formula, space group, system, method, remark, result
SrBiSe2F, -, "sheet, on the lattice of SrBiS2F", DFT (PBEsol), -, mean nearest-neighbour distance 2.616 Å; thickness t measured between outermost atomic centres 12.23 Å; average distance from the Se site to its first coordination shell 2.844 Å
CeTi2Ga2Sb, No. 99, at 0.5 GPa, DFT (PBE), doubtful, "near-Fermi-level density of states (DOS, window half-width ≈ 0.2 eV) 1.702 states/eV per atom"
GaAl5P6, Pm, -, PET-OMAD-S (machine-learned potential), -, heat of formation -0.54 eV/atom
ScIn3O6, Cm, -, MACE-MPA-0 (machine-learned potential), -, bulk modulus B 132 GPa